DFT results

Formula; Symmetry; System; Functional; Result
RhPd3Ge4; Pm; -; LDA; DOS near E_F (about ±0.4 eV) 0.295 states/eV per atom
Y2PdCuAl4; Amm2, No. 38; Au-for-Cu substitution, 1 of 4 replaced; PBEsol; DOS near E_F (about ±0.4 eV) 0.345 states/eV per atom
beta-gadolinium molybdate; P-42_1m, No. 113; S-for-O substitution (site 3 of 4), 1 of 24 replaced; PBEsol; "cell spin magnetic moment 28 μ_B; maximum atom-resolved spin moment 6.860 μ_B"
PNO; P32; C substituting for N, 11.1% C; mTASK; "cell spin magnetic moment 0.998 μ_B; maximum atom-resolved spin moment 0.418 μ_B"